First-principles data

HSE06 hybrid DFT run on 4H-SiC (P63mc), Ga on Si's site next to a vacancy of C, 4H polytype, charge 0, spin 1/2, on the hexagonal site of Si and the quasi-cubic site of C, about Cs symmetry, nucleus: Si with 3 C at 1.87 to 1.89 Å, with the most spin (remark: the isotropic part lacks core polarization) finished: ²⁹Si isotropic hyperfine coupling constant = -394 MHz, axial component b of the ²⁹Si hyperfine tensor (A∥ = a + 2b) = -47.7 MHz